First-principles data

[GGA-PBEsol] orthorhombic KAuS (No. 63): lowest zone-center optical phonon frequency (negative if imaginary) = 41.94 cm⁻¹
[r²SCAN] cubic CaTiF6 (No. 225), -1% [110] uniaxial strain: D_calc = 2.401 g/cc, avg. NN distance rNN = 1.917 Å, shortest F nearest-neighbour distance = 1.869 Å, maximum first-shell bond length around fluorine = 1.870 Å, ⟨ε⊥⟩ = 0.409 %
[AM05] tetragonal MgIn2S4 (No. 121), lattice fixed to that of MgIn2Se4: calculated electronic band gap = 1.43 eV
[rev-vdW-DF2] tetragonal TaNiTi2 (No. 123): mean density of states in a window of roughly ±0.2 eV centred on EF = 0.914 states/eV per atom, Fermi-surface average of vF = 2.833 10⁵ m/s